TiVCN (#160) | DFT (LDA) | volume: 8.9 Å³ per atom